Computed values

[HSE06 with spin–orbit coupling] YCuOSe (P4/nmm, #129), holes in the valence band: thermoelectric power at 900 K and a carrier density of 1e+18 cm⁻³ = 716 μV K⁻¹, thermoelectric power at 900 K and a carrier density of 1e+19 cm⁻³ = 518 μV K⁻¹, thermoelectric power at 900 K and a carrier density of 1e+20 cm⁻³ = 323 μV K⁻¹, thermoelectric power at 900 K and a carrier density of 1e+21 cm⁻³ = 147 μV K⁻¹
[r2SCAN with spin–orbit coupling] K3ScSi2O7 (P63/mmc, #194), holes in the valence band: thermoelectric power at 900 K and a carrier density of 1e+18 cm⁻³ = 763 μV K⁻¹, thermoelectric power at 900 K and a carrier density of 1e+19 cm⁻³ = 565 μV K⁻¹, thermoelectric power at 900 K and a carrier density of 1e+20 cm⁻³ = 368 μV K⁻¹, thermoelectric power at 900 K and a carrier density of 1e+21 cm⁻³ = 187 μV K⁻¹
[r2SCAN with spin–orbit coupling] GeIr2Se5 (P2/m, #10), holes in the valence band (remark: The undoped crystal's own electrons and holes change the coefficient by 10 μV/K or more up to 10¹⁸ per cm³ at 600 K and up to 10¹⁹ at 900 K, and the second set's often at heavier doping and lower temperature too. Those values, of which some even have their sign reversed, hang on the gap, and on giving electrons and holes the same relaxation time. r2SCAN usually makes a gap too narrow. HSE06 gives these bands a gap of 1.30 eV): thermoelectric power at 900 K and a carrier density of 1e+18 cm⁻³ = -133 μV K⁻¹, thermoelectric power at 900 K and a carrier density of 1e+19 cm⁻³ = 384 μV K⁻¹, thermoelectric power at 900 K and a carrier density of 1e+20 cm⁻³ = 382 μV K⁻¹, thermoelectric power at 900 K and a carrier density of 1e+21 cm⁻³ = 188 μV K⁻¹
[HSE06 with spin–orbit coupling] NaZn4As3 (R-3m, #166), holes in the valence band: thermoelectric power at 900 K and a carrier density of 1e+18 cm⁻³ = -78 μV K⁻¹, thermoelectric power at 900 K and a carrier density of 1e+19 cm⁻³ = 338 μV K⁻¹, thermoelectric power at 900 K and a carrier density of 1e+20 cm⁻³ = 208 μV K⁻¹, thermoelectric power at 900 K and a carrier density of 1e+21 cm⁻³ = 85 μV K⁻¹
[r2SCAN with spin–orbit coupling] Cu2HfSe3 (C2/m, #12), mobile electrons (remark: The undoped crystal's own electrons and holes change the coefficient by 10 μV/K or more up to 10¹⁸ per cm³ at 600 K and up to 10¹⁹ at 900 K, and the second set's often at heavier doping and lower temperature too. Those values hang on the gap, and on giving electrons and holes the same relaxation time. r2SCAN usually makes a gap too narrow. HSE06 gives these bands a gap of 1.21 eV): thermoelectric power at 900 K and a carrier density of 1e+18 cm⁻³ = -237 μV K⁻¹, thermoelectric power at 900 K and a carrier density of 1e+19 cm⁻³ = -406 μV K⁻¹, thermoelectric power at 900 K and a carrier density of 1e+20 cm⁻³ = -251 μV K⁻¹, thermoelectric power at 900 K and a carrier density of 1e+21 cm⁻³ = -73 μV K⁻¹
[r2SCAN with spin–orbit coupling] InGa2Sb3 (Cc), holes (remark: The undoped crystal's own electrons and holes change the coefficient by 10 μV/K or more up to 10¹⁸ per cm³ at 300 K, up to 10¹⁹ at 600 K and up to 10¹⁹ at 900 K, and the second set's often at heavier doping and lower temperature too. Those values, of which some even have their sign reversed, hang on the gap, and on giving electrons and holes the same relaxation time. r2SCAN usually makes a gap too narrow. HSE06 gives these bands a gap of 0.40 eV): thermoelectric power at 900 K and a carrier density of 1e+18 cm⁻³ = -112 μV K⁻¹, thermoelectric power at 900 K and a carrier density of 1e+19 cm⁻³ = 152 μV K⁻¹, thermoelectric power at 900 K and a carrier density of 1e+20 cm⁻³ = 172 μV K⁻¹
[HSE06] NaTmS2 (R-3m, #166), mobile electrons: thermoelectric power at 900 K and a carrier density of 1e+18 cm⁻³ = -675 μV K⁻¹, thermoelectric power at 900 K and a carrier density of 1e+19 cm⁻³ = -477 μV K⁻¹, thermoelectric power at 900 K and a carrier density of 1e+20 cm⁻³ = -282 μV K⁻¹, thermoelectric power at 900 K and a carrier density of 1e+21 cm⁻³ = -115 μV K⁻¹
[r2SCAN with spin–orbit coupling] HgCd2SeS2 (Cmc21), electrons: thermoelectric power at 900 K and a carrier density of 1e+18 cm⁻³ = -350 μV K⁻¹, thermoelectric power at 900 K and a carrier density of 1e+19 cm⁻³ = -176 μV K⁻¹, thermoelectric power at 900 K and a carrier density of 1e+20 cm⁻³ = -64 μV K⁻¹
[HSE06 with spin–orbit coupling] Mg2TeS (I-42d, #122), holes in the valence band: thermoelectric power at 900 K and a carrier density of 1e+18 cm⁻³ = 804 μV K⁻¹, thermoelectric power at 900 K and a carrier density of 1e+19 cm⁻³ = 605 μV K⁻¹, thermoelectric power at 900 K and a carrier density of 1e+20 cm⁻³ = 408 μV K⁻¹, thermoelectric power at 900 K and a carrier density of 1e+21 cm⁻³ = 213 μV K⁻¹
[HSE06 with spin–orbit coupling] Cu2CdGeSeS3 (Cm), electrons: thermoelectric power at 900 K and a carrier density of 1e+18 cm⁻³ = -416 μV K⁻¹, thermoelectric power at 900 K and a carrier density of 1e+19 cm⁻³ = -227 μV K⁻¹, thermoelectric power at 900 K and a carrier density of 1e+20 cm⁻³ = -101 μV K⁻¹
[r2SCAN with spin–orbit coupling] SrBe3O4 (P-62c, #190), holes in the valence band: thermoelectric power at 900 K and a carrier density of 1e+18 cm⁻³ = 821 μV K⁻¹, thermoelectric power at 900 K and a carrier density of 1e+19 cm⁻³ = 623 μV K⁻¹, thermoelectric power at 900 K and a carrier density of 1e+20 cm⁻³ = 426 μV K⁻¹, thermoelectric power at 900 K and a carrier density of 1e+21 cm⁻³ = 234 μV K⁻¹
[HSE06 with spin–orbit coupling] La4As2O4S5 (P1, #1), mobile electrons: thermoelectric power at 900 K and a carrier density of 1e+18 cm⁻³ = -750 μV K⁻¹, thermoelectric power at 900 K and a carrier density of 1e+19 cm⁻³ = -552 μV K⁻¹, thermoelectric power at 900 K and a carrier density of 1e+20 cm⁻³ = -353 μV K⁻¹, thermoelectric power at 900 K and a carrier density of 1e+21 cm⁻³ = -151 μV K⁻¹
[r2SCAN with spin–orbit coupling] matlockite (lead fluorochloride) (P4/nmm, #129), mobile electrons: thermoelectric power at 900 K and a carrier density of 1e+18 cm⁻³ = -586 μV K⁻¹, thermoelectric power at 900 K and a carrier density of 1e+19 cm⁻³ = -390 μV K⁻¹, thermoelectric power at 900 K and a carrier density of 1e+20 cm⁻³ = -214 μV K⁻¹, thermoelectric power at 900 K and a carrier density of 1e+21 cm⁻³ = -124 μV K⁻¹
[HSE06 with spin–orbit coupling] delta-tantalum oxynitride, holes in the valence band: thermoelectric power at 900 K and a carrier density of 1e+18 cm⁻³ = 656 μV K⁻¹, thermoelectric power at 900 K and a carrier density of 1e+19 cm⁻³ = 458 μV K⁻¹, thermoelectric power at 900 K and a carrier density of 1e+20 cm⁻³ = 267 μV K⁻¹, thermoelectric power at 900 K and a carrier density of 1e+21 cm⁻³ = 130 μV K⁻¹
[r2SCAN with spin–orbit coupling] InGa3N4 (Cm, #8), mobile electrons: thermoelectric power at 900 K and a carrier density of 1e+18 cm⁻³ = -393 μV K⁻¹, thermoelectric power at 900 K and a carrier density of 1e+19 cm⁻³ = -206 μV K⁻¹, thermoelectric power at 900 K and a carrier density of 1e+20 cm⁻³ = -73 μV K⁻¹
[HSE06 with spin–orbit coupling] ScAsS3 (Pnma, #62), holes in the valence band: thermoelectric power at 900 K and a carrier density of 1e+18 cm⁻³ = 710 μV K⁻¹, thermoelectric power at 900 K and a carrier density of 1e+19 cm⁻³ = 513 μV K⁻¹, thermoelectric power at 900 K and a carrier density of 1e+20 cm⁻³ = 316 μV K⁻¹, thermoelectric power at 900 K and a carrier density of 1e+21 cm⁻³ = 131 μV K⁻¹
[HSE06 with spin–orbit coupling] BiGa2OF7 (Imm2, #44), mobile electrons: thermoelectric power at 900 K and a carrier density of 1e+18 cm⁻³ = -786 μV K⁻¹, thermoelectric power at 900 K and a carrier density of 1e+19 cm⁻³ = -588 μV K⁻¹, thermoelectric power at 900 K and a carrier density of 1e+20 cm⁻³ = -390 μV K⁻¹, thermoelectric power at 900 K and a carrier density of 1e+21 cm⁻³ = -192 μV K⁻¹
[r2SCAN with spin–orbit coupling] hexagonal dysprosium trihydride, mobile electrons (remark: The undoped crystal's own electrons and holes change the coefficient by 10 μV/K or more up to 10¹⁹ per cm³ at 300 K, up to 10²⁰ at 600 K and up to 10²⁰ at 900 K, and the second set's often at heavier doping and lower temperature too. Those values, of which some even have their sign reversed, hang on the gap, and on giving electrons and holes the same relaxation time. r2SCAN can close a real gap. In the DFT code and without spin-orbit coupling, HSE06 gives these bands a gap of 0.22 eV): thermoelectric power at 900 K and a carrier density of 1e+18 cm⁻³ = 11 μV K⁻¹, thermoelectric power at 900 K and a carrier density of 1e+19 cm⁻³ = -10 μV K⁻¹, thermoelectric power at 900 K and a carrier density of 1e+20 cm⁻³ = -111 μV K⁻¹
[HSE06 with spin–orbit coupling] Lu4Zr3O12 (P-1), electrons: thermoelectric power at 900 K and a carrier density of 1e+18 cm⁻³ = -734 μV K⁻¹, thermoelectric power at 900 K and a carrier density of 1e+19 cm⁻³ = -536 μV K⁻¹, thermoelectric power at 900 K and a carrier density of 1e+20 cm⁻³ = -339 μV K⁻¹, thermoelectric power at 900 K and a carrier density of 1e+21 cm⁻³ = -150 μV K⁻¹
[r2SCAN with spin–orbit coupling] Sr3Ga2P4 (C2/c, #15), holes in the valence band: thermoelectric power at 900 K and a carrier density of 1e+18 cm⁻³ = 572 μV K⁻¹, thermoelectric power at 900 K and a carrier density of 1e+19 cm⁻³ = 376 μV K⁻¹, thermoelectric power at 900 K and a carrier density of 1e+20 cm⁻³ = 195 μV K⁻¹, thermoelectric power at 900 K and a carrier density of 1e+21 cm⁻³ = 83 μV K⁻¹
[r2SCAN with spin–orbit coupling] BaAlH5 (Pna21, #33), holes in the valence band: thermoelectric power at 900 K and a carrier density of 1e+18 cm⁻³ = 664 μV K⁻¹, thermoelectric power at 900 K and a carrier density of 1e+19 cm⁻³ = 466 μV K⁻¹, thermoelectric power at 900 K and a carrier density of 1e+20 cm⁻³ = 271 μV K⁻¹, thermoelectric power at 900 K and a carrier density of 1e+21 cm⁻³ = 97 μV K⁻¹
[HSE06 with spin–orbit coupling] BeAlB (F-43m), holes: thermoelectric power at 900 K and a carrier density of 1e+18 cm⁻³ = 16 μV K⁻¹, thermoelectric power at 900 K and a carrier density of 1e+19 cm⁻³ = 68 μV K⁻¹, thermoelectric power at 900 K and a carrier density of 1e+20 cm⁻³ = 222 μV K⁻¹, thermoelectric power at 900 K and a carrier density of 1e+21 cm⁻³ = 92 μV K⁻¹
[HSE06 with spin–orbit coupling] ZrSnS3 (Pnma, #62), holes in the valence band: thermoelectric power at 900 K and a carrier density of 1e+18 cm⁻³ = 641 μV K⁻¹, thermoelectric power at 900 K and a carrier density of 1e+19 cm⁻³ = 444 μV K⁻¹, thermoelectric power at 900 K and a carrier density of 1e+20 cm⁻³ = 250 μV K⁻¹, thermoelectric power at 900 K and a carrier density of 1e+21 cm⁻³ = 83 μV K⁻¹
[HSE06 with spin–orbit coupling] YP3O9 (yttrium metaphosphate) (Cc, #9), mobile electrons: thermoelectric power at 900 K and a carrier density of 1e+18 cm⁻³ = -560 μV K⁻¹, thermoelectric power at 900 K and a carrier density of 1e+19 cm⁻³ = -363 μV K⁻¹, thermoelectric power at 900 K and a carrier density of 1e+20 cm⁻³ = -177 μV K⁻¹
[r2SCAN with spin–orbit coupling] Li3CuO3 (P42/mnm, #136), mobile electrons: thermoelectric power at 900 K and a carrier density of 1e+18 cm⁻³ = -765 μV K⁻¹, thermoelectric power at 900 K and a carrier density of 1e+19 cm⁻³ = -573 μV K⁻¹, thermoelectric power at 900 K and a carrier density of 1e+20 cm⁻³ = -375 μV K⁻¹, thermoelectric power at 900 K and a carrier density of 1e+21 cm⁻³ = -181 μV K⁻¹
[HSE06 with spin–orbit coupling] HfTi2Ni2Pd2As4 (Pm, #6), mobile electrons: thermoelectric power at 900 K and a carrier density of 1e+18 cm⁻³ = -2 μV K⁻¹, thermoelectric power at 900 K and a carrier density of 1e+19 cm⁻³ = -3 μV K⁻¹, thermoelectric power at 900 K and a carrier density of 1e+20 cm⁻³ = -11 μV K⁻¹, thermoelectric power at 900 K and a carrier density of 1e+21 cm⁻³ = -55 μV K⁻¹
[HSE06 with spin–orbit coupling] YAgF4 (P4/mmm, #123), mobile electrons: thermoelectric power at 900 K and a carrier density of 1e+18 cm⁻³ = -566 μV K⁻¹, thermoelectric power at 900 K and a carrier density of 1e+19 cm⁻³ = -368 μV K⁻¹, thermoelectric power at 900 K and a carrier density of 1e+20 cm⁻³ = -182 μV K⁻¹
[r2SCAN with spin–orbit coupling] NaAsF6 (sodium hexafluoroarsenate) (Fm-3m, #225), mobile electrons: thermoelectric power at 900 K and a carrier density of 1e+18 cm⁻³ = -621 μV K⁻¹, thermoelectric power at 900 K and a carrier density of 1e+19 cm⁻³ = -423 μV K⁻¹, thermoelectric power at 900 K and a carrier density of 1e+20 cm⁻³ = -232 μV K⁻¹, thermoelectric power at 900 K and a carrier density of 1e+21 cm⁻³ = -78 μV K⁻¹
[HSE06 with spin–orbit coupling] SnP3 (tin triphosphide) (R-3m, #166), holes in the valence band: thermoelectric power at 900 K and a carrier density of 1e+18 cm⁻³ = 7 μV K⁻¹, thermoelectric power at 900 K and a carrier density of 1e+19 cm⁻³ = 7 μV K⁻¹, thermoelectric power at 900 K and a carrier density of 1e+20 cm⁻³ = 7 μV K⁻¹, thermoelectric power at 900 K and a carrier density of 1e+21 cm⁻³ = 5 μV K⁻¹
[r2SCAN with spin–orbit coupling] ZrGeSe3S (Cmc21, #36), holes in the valence band (remark: The undoped crystal's own electrons and holes change the coefficient by 10 μV/K or more up to 10¹⁸ per cm³ at 900 K, and the second set's often at heavier doping and lower temperature too. Those values hang on the gap, and on giving electrons and holes the same relaxation time. r2SCAN usually makes a gap too narrow. HSE06 gives these bands a gap of 1.24 eV): thermoelectric power at 900 K and a carrier density of 1e+18 cm⁻³ = 392 μV K⁻¹, thermoelectric power at 900 K and a carrier density of 1e+19 cm⁻³ = 387 μV K⁻¹, thermoelectric power at 900 K and a carrier density of 1e+20 cm⁻³ = 204 μV K⁻¹, thermoelectric power at 900 K and a carrier density of 1e+21 cm⁻³ = 72 μV K⁻¹
[r2SCAN with spin–orbit coupling] orthorhombic silicon diarsenide, holes in the valence band (remark: The undoped crystal's own electrons and holes change the coefficient by 10 μV/K or more up to 10¹⁸ per cm³ at 900 K, and the second set's often at heavier doping and lower temperature too. Those values hang on the gap, and on giving electrons and holes the same relaxation time. r2SCAN usually makes a gap too narrow. HSE06 gives these bands a gap of 1.50 eV): thermoelectric power at 900 K and a carrier density of 1e+18 cm⁻³ = 613 μV K⁻¹, thermoelectric power at 900 K and a carrier density of 1e+19 cm⁻³ = 428 μV K⁻¹, thermoelectric power at 900 K and a carrier density of 1e+20 cm⁻³ = 242 μV K⁻¹, thermoelectric power at 900 K and a carrier density of 1e+21 cm⁻³ = 92 μV K⁻¹
[HSE06 with spin–orbit coupling] Cu2BeGeTe4 (I-4, #82), holes in the valence band: thermoelectric power at 900 K and a carrier density of 1e+18 cm⁻³ = 71 μV K⁻¹, thermoelectric power at 900 K and a carrier density of 1e+19 cm⁻³ = 340 μV K⁻¹, thermoelectric power at 900 K and a carrier density of 1e+20 cm⁻³ = 207 μV K⁻¹, thermoelectric power at 900 K and a carrier density of 1e+21 cm⁻³ = 83 μV K⁻¹